First-principles data

* ordered Zr₀.₂₅Ti₀.₇₅Si (Pm, no. 6), +0.75% biaxial strain in the (001) plane: PBEsol N(E) within ~0.2 eV of E_F 0.303 states/eV per atom, ΔE vs. the undeformed cell 1.399 meV atom⁻¹, mean in-plane stress (negative in compression) 2.116 GPa
* ordered Cd₀.₈Zn₀.₂Se₀.₄Te₀.₆ (Imm2, no. 44): Stillinger-Weber (force field) cell volume per atom 30.2 Å^3/atom
* Nb2WTiO8 (Pm), -0.8% biaxial strain in the (001) plane: LDA N(E) within ~0.4 eV of E_F 0.448 states/eV per atom
* α-CuInSe₂, +2% uniaxial strain along [001], other dimensions held: PET-OMAD-S (machine-learned potential) ΔE vs. the undeformed cell 2.205 meV atom⁻¹, axial stress under uniaxial loading (tensile positive) 1.463 GPa